First-principles data

* polar orthorhombic (Pca21) HfO₂, (111) film at +3% biaxial strain, single domain, axis 1 the long one and 3 along the polarization as counted from fluorite: DFT-PBEsol (remark: not checked against measurements) effective d33 of a film clamped by its substrate, along the film normal -0.08 pm/V